- gas-phase electron–BCl(NH₂) collision process yielding the B(NH₂)⁺ fragment ion, a neutral Cl atom and 2 free electrons: CCSD(T)//ωB97X-D3(BJ) (remark: not checked against measurements) E_th (thermochemical, 0 K) 12.67 eV
- I-loss channel forming Co(CO)⁻ in DEA to gaseous CoI(CO): ωB97M-V//ωB97X-D3(BJ) (remark: not checked against measurements; unsure, as CCSD(T) disagrees; spin-contaminated) E_th (thermochemical, 0 K) 2.86 eV
- gas-phase EI fragmentation pathway BHF₂ + e⁻ → BF₂ + H⁺ + 2e⁻: PBE0-D3(BJ)//ωB97X-D3(BJ) (remark: not checked against measurements) E_th (thermochemical, 0 K) 18.07 eV
- polar dissociation of an isolated WSCl₃ molecule to WSCl₂⁺ and Cl⁻ by electron impact: PBE0-D3(BJ)//ωB97X-D3(BJ) (remark: not checked against measurements) E_th (thermochemical, 0 K) 8.60 eV
- gas-phase dissociative ionization e⁻ + nBuOH → CH3CH2CH2CH2O⁺ (rearranged) + H + 2 e⁻, parent molecule: 1-butanol: r²SCAN-D4//ωB97X-D3(BJ) E_th (thermochemical, 0 K) 10.30 eV
- gas-phase ion-pair formation e⁻ + SMe → H2CS⁺ + H⁻ + e⁻, parent molecule: methanethiyl radical: B2GP-PLYP-D3(BJ)//ωB97X-D3(BJ) (remark: not checked against measurements) E_th (thermochemical, 0 K) 10.94 eV
- gas-phase dissociative ionization e⁻ + ZnHPh → ZnH + Ph⁺ + 2 e⁻: B2GP-PLYP-D3(BJ)//ωB97X-D3(BJ) (remark: not checked against measurements) E_th (thermochemical, 0 K) 11.74 eV
- gas-phase ion-pair formation e⁻ + InMe(NEtMe) → InMe⁻ + NEtMe⁺ (rearranged) + e⁻: CCSD(T)//ωB97X-D3(BJ) (remark: not checked against measurements) E_th (thermochemical, 0 K) 6.16 eV
- gas-phase EI fragmentation pathway SeOBr₂ + e⁻ → SeOBr + Br⁺ + 2e⁻: r²SCAN-D4//ωB97X-D3(BJ) (remark: not checked against measurements) E_th (thermochemical, 0 K) 13.61 eV
- gas-phase dissociative ionization e⁻ + SiH2(thf) → SiH2 + THF⁺ + 2 e⁻, thf: tetrahydrofuran: r²SCAN-D4//ωB97X-D3(BJ) (remark: not checked against measurements) E_th (thermochemical, 0 K) 9.95 eV
- dissociative ionization of gaseous FeH(CO)₂ to FeH(CO)⁺ + CO + 2e⁻ by electron impact: CCSD(T)//ωB97X-D3(BJ) (remark: not checked against measurements; a large triples correction; a ground state's spin is unsure) E_th (thermochemical, 0 K) 8.42 eV
- gas-phase dissociative ionization e⁻ + YH(OMe)2 → YH(OMe)⁺ + OCH3 + 2 e⁻: ωB97M-V//ωB97X-D3(BJ) (remark: not checked against measurements) E_th (thermochemical, 0 K) 10.63 eV
- dissociative electron capture by gaseous NbH₄ to give NbH₃ + H⁻: B2GP-PLYP-D3(BJ)//ωB97X-D3(BJ) (remark: not checked against measurements; a structure keeps a stray imaginary mode) E_th (thermochemical, 0 K) 2.19 eV
- the gas-phase dissociative ionization e⁻ + InMe2(hfac) → InMe(hfac)⁺ + CH3 + 2 e⁻, hfac: hexafluoroacetylacetonato: ωB97M-V//ωB97X-D3(BJ) (remark: not checked against measurements) E_th (thermochemical, 0 K) 9.51 eV
- gas-phase electron–GaH₂(OH) collision process yielding the GaH(OH)⁺ fragment ion, a neutral H atom and 2 free electrons: ωB97M-V//ωB97X-D3(BJ) (remark: not checked against measurements) E_th (thermochemical, 0 K) 10.58 eV
- dissociative electron capture by gaseous TiOCl₂ to give TiOCl + Cl⁻: r²SCAN-D4//ωB97X-D3(BJ) (remark: not checked against measurements) E_th (thermochemical, 0 K) 1.20 eV
- the gas-phase dissociative ionization e⁻ + RuCl2(CO)3 → RuCl(CO)3 + Cl⁺ + 2 e⁻: B2GP-PLYP-D3(BJ)//ωB97X-D3(BJ) (remark: not checked against measurements) E_th (thermochemical, 0 K) 15.91 eV
- gas-phase dissociative electron attachment e⁻ + RhMe(CO)3 → Rh(CO)3 + CH3⁻: r²SCAN-D4//ωB97X-D3(BJ) (remark: not checked against measurements) E_th (thermochemical, 0 K) 2.34 eV
- gas-phase electron–InHI collision process yielding the InH⁺ fragment ion, a neutral I atom and 2 free electrons: r²SCAN-D4//ωB97X-D3(BJ) (remark: not checked against measurements) E_th (thermochemical, 0 K) 9.73 eV
- gas-phase dissociative ionization e⁻ + SnH2(NCMe) → SnH2⁺ (as loosely held pieces) + MeCN + 2 e⁻, NCMe: acetonitrile: ωB97M-V//ωB97X-D3(BJ) (remark: not checked against measurements) E_th (thermochemical, 0 K) 8.30 eV
- gas-phase dissociative ionization e⁻ + HfPhCl3 → HfPhCl2⁺ (rearranged) + Cl + 2 e⁻: ωB97M-V//ωB97X-D3(BJ) (remark: not checked against measurements) E_th (thermochemical, 0 K) 12.02 eV
- the gas-phase dissociative ionization e⁻ + SiEtF3 → SiF3⁺ + C2H5 + 2 e⁻: CCSD(T)//ωB97X-D3(BJ) (remark: not checked against measurements) E_th (thermochemical, 0 K) 13.27 eV
- the gas-phase dissociative electron attachment e⁻ + Ru(dmbd)(CO) → Ru(dmbd)⁻ + CO, dmbd: 2,3-dimethylbutadiene: ωB97M-V//ωB97X-D3(BJ) (remark: not checked against measurements) E_th (thermochemical, 0 K) 1.82 eV
- polar dissociation of an isolated C₂F₃Cl molecule to C₂F₃⁺ and Cl⁻ by electron impact, parent molecule: chlorotrifluoroethylene: CCSD(T)//ωB97X-D3(BJ) (remark: not checked against measurements; a ground state's spin is unsure) E_th (thermochemical, 0 K) 10.71 eV
- O-loss channel forming ReF₃⁻ in DEA to gaseous ReOF₃: PBE0-D3(BJ)//ωB97X-D3(BJ) (remark: not checked against measurements) E_th (thermochemical, 0 K) 4.31 eV
- polar dissociation of an isolated RhF(CO)₂ molecule to Rh(CO)₂⁺ and F⁻ by electron impact: r²SCAN-D4//ωB97X-D3(BJ) (remark: not checked against measurements; a ground state's spin is unsure) E_th (thermochemical, 0 K) 9.29 eV
- the gas-phase dissociative ionization e⁻ + SiF2(OMe) → SiF(OMe)⁺ + F + 2 e⁻: r²SCAN-D4//ωB97X-D3(BJ) (remark: not checked against measurements) E_th (thermochemical, 0 K) 13.97 eV
- gas-phase dissociative electron attachment e⁻ + CH2=CHCN → C2H3 + CN⁻, parent molecule: acrylonitrile: CCSD(T)//ωB97X-D3(BJ) (remark: not checked against measurements) E_th (thermochemical, 0 K) 1.75 eV
- gas-phase dissociative electron attachment e⁻ + SiMe3(NH2) → SiMe2(NH2)⁻ + CH3: PBE0-D3(BJ)//ωB97X-D3(BJ) (remark: not checked against measurements) E_th (thermochemical, 0 K) 3.11 eV
- gas-phase dissociative ionization e⁻ + C2HF3 → CF2=CH + F⁺ + 2 e⁻, parent molecule: trifluoroethylene: r²SCAN-D4//ωB97X-D3(BJ) E_th (thermochemical, 0 K) 22.51 eV
- gas-phase dissociative ionization e⁻ + AlH3(NMe3) → AlH2(NMe3)⁺ + H + 2 e⁻: ωB97M-V//ωB97X-D3(BJ) (remark: not checked against measurements) E_th (thermochemical, 0 K) 8.94 eV
- gas-phase dissociative electron attachment e⁻ + Cu(acac)(NCMe) → Cu(NCMe) + acac⁻, NCMe: acetonitrile, acac: acetylacetonato: PBE0-D3(BJ)//ωB97X-D3(BJ) (remark: not checked against measurements) E_th (thermochemical, 0 K) 1.39 eV